Formula	Symmetry	Case	Method	Result
Ni4Co4Mn(100) surface	#139	11.1 Å thin film	HSE12	magnetization M 1.71 μB per atom
MnAuCs2Br6	#139	-	PET-OMat-S (machine-learned potential)	heat of formation -1.20 eV/atom